Formula & System & Functional & Remark & Shortest Si-O bond distance [angstrom] & Maximum Si–O bond length [angstrom] & Length of the Si-O bond to the substrate [angstrom] & z coordinate relative to the highest non-hydrogen atom of the slab without adsorbate [angstrom] \\
\hline
(101) surface of α-cristobalite SiO$_2$ with a single-silanol density of 4.9 nm⁻² & Si atom (in C2H7O3Si; bonded to 3 O, and to O of the surface) of the adsorbed product of the step O-Si(nPr)(OMe)2* + H2O → O-Si(OH)(OMe)2* + C3H8 (earlier: Si(nPr)(OMe)3 binds at O-H and loses OMe as MeOH), surface coverage 0.61 nm⁻² & r²SCAN+rVV10 & the product may have lower forms & 1.61 & 1.64 & 1.62 & 1.1 \\